crystal  case  functional  remark  net spin on the atom (in its Voronoi cell) [electrons]
baddeleyite-type HfO$_2$  N-for-O substitution adjacent to an Y-for-Hf substitution (NO–YHf), charge -1, spin 1/2, on the O site with 4 Hf at a mean 2.20 Å, about C1 symmetry, nucleus: Hf with 6 O at 2.04 to 2.30 Å and 1 N at 2.15 Å, 2.15 Å from the atom with the most spin  PBEsol on HSE06 geometries  this charge is never the stable one  -0.003